The (001) surface of scheelite-type PbWO4 [I41/a] (12.2 Å film) was studied in HSE06@PBE, where its valence band maximum below the vacuum level equals 8.22 eV.